Simulation summary

At the G₀W₀@r2SCAN (with r2SCAN's spin-orbit coupling added) level, the magnesium beryllium telluride Mg3Be4Te7 [P21] shows a theoretical lowest direct energy gap at the G0W0 level including spin–orbit interaction of 3.78 eV and a theoretical G0W0+SOC direct–fundamental gap difference of 0.18 eV. At the G₀W₀@r2SCAN (with r2SCAN's spin-orbit coupling added) level, gallium(III) arsenate [Pnma] shows a theoretical lowest direct energy gap at the G0W0 level including spin–orbit interaction of 5.69 eV and a theoretical G0W0+SOC direct–fundamental gap difference of 0.15 eV.